HfTiMn<sub>4</sub> (No. 160), (10-14) slab by DFT-r2SCAN -> specific surface energy 2.20 J/m^2
Heusler Co<sub>2</sub>MnSi, (331) slab by r2SCAN+rVV10 -> specific surface energy 2.98 J/m^2
Rh2O3(II)-type ferric oxide, (211) slab by DFT-r2SCAN -> specific surface energy 1.12 J/m^2; vs experiment: Fe2O3 (R-3c): mean surface energy 1.35 J/m² (300 K)
Y2Fe3CoGe4 (P-4m2), (103) surface by DFT-r2SCAN -> specific surface energy 1.19 J/m^2
CrMoF6 (R-3), (11-26) surface by r2SCAN+U -> specific surface energy 1.26 J/m^2
Fe8CoRuRh6 (Pm-3m), (211) surface by DFT-r2SCAN -> specific surface energy 2.46 J/m^2
SrCoP (No. 109), (110) slab by DFT-r2SCAN -> specific surface energy 0.79 J/m^2
Ca<sub>5</sub>Pm<sub>7</sub>Tl<sub>2</sub>Sn<sub>2</sub>N<sub>4</sub> (No. 10), (110) slab by DFT-r2SCAN -> specific surface energy 0.99 J/m^2
Ag2HgGeTe4 (I-42m), (105) surface by r2SCAN+rVV10 (remark: perhaps lowered by a distortion) -> specific surface energy 0.40 J/m^2
NaScTe<sub>2</sub> (No. 164), (01-11) slab by r2SCAN+rVV10 -> specific surface energy 0.53 J/m^2
WIr (No. 62), (210) slab by DFT-r2SCAN -> specific surface energy 3.11 J/m^2
Fe2Co4AlGe (Amm2), (001) surface by DFT-r2SCAN -> specific surface energy 2.23 J/m^2
Ag<sub>2</sub>CuSO<sub>3</sub>F<sub>4</sub> (No. 1), (100) slab by DFT-r2SCAN (remark: may be polar) -> specific surface energy 0.30 J/m^2
NiZnP2 (P-3m1), (11-22) surface, no spin by DFT-r2SCAN -> specific surface energy 0.67 J/m^2
CuMg<sub>2</sub>AlTe<sub>4</sub> (No. 82), (102) slab by DFT-r2SCAN -> specific surface energy 0.39 J/m^2
Ta<sub>3</sub>W (No. 223), (310) slab by DFT-r2SCAN -> specific surface energy 2.88 J/m^2
HfTa<sub>4</sub>C<sub>4</sub>As (No. 194), (0001) slab by DFT-r2SCAN -> specific surface energy 1.37 J/m^2
NdMn<sub>2</sub>SnSi (No. 107), (103) slab by DFT-r2SCAN -> specific surface energy 0.97 J/m^2
platinum monogermanide (PtGe) (No. 198), (410) slab by DFT-r2SCAN (remark: perhaps lowered by a distortion) -> specific surface energy 0.63 J/m^2
CaMg<sub>2</sub>P<sub>2</sub> (No. 164), (01-12) slab by DFT-r2SCAN -> specific surface energy 0.88 J/m^2
niobium oxyphosphate (NbO(PO<sub>4</sub>)) (No. 2), (001) slab by DFT-r2SCAN -> specific surface energy 0.39 J/m^2
Ca<sub>2</sub>TiO<sub>4</sub> (No. 55), (111) slab by DFT-r2SCAN -> specific surface energy 0.89 J/m^2
Tb<sub>3</sub>SnB (No. 221), (210) slab by DFT-r2SCAN -> specific surface energy 1.37 J/m^2
monoclinic dinitrogen tetroxide, (101) slab by r2SCAN+rVV10 -> specific surface energy 0.14 J/m^2
Nd(CO<sub>3</sub>)<sub>2</sub> (No. 15), (001) slab by DFT-r2SCAN -> specific surface energy 0.36 J/m^2
AgNiPd<sub>3</sub>Se<sub>4</sub> (No. 4), (101) slab, NSP calculation by DFT-r2SCAN -> specific surface energy 0.56 J/m^2
Ba<sub>3</sub>SrTi<sub>2</sub>Re<sub>2</sub>O<sub>12</sub> (No. 224), (211) slab by DFT-r2SCAN -> specific surface energy 1.47 J/m^2
strontium telluride (SrTe) (No. 129), (102) slab by r2SCAN+rVV10 -> specific surface energy 0.50 J/m^2
In<sub>2</sub>BiSb (No. 65), (331) slab by r2SCAN+rVV10 (remark: perhaps lowered by a distortion) -> specific surface energy 0.38 J/m^2
VRh (No. 141), (111) slab by DFT-r2SCAN -> specific surface energy 2.45 J/m^2
CdAlSbSe (No. 160), (01-15) slab by r2SCAN+rVV10 (remark: may be polar) -> specific surface energy 0.77 J/m^2
ZrNb<sub>2</sub>Fe<sub>5</sub> (No. 186), (10-11) slab by DFT-r2SCAN -> specific surface energy 2.56 J/m^2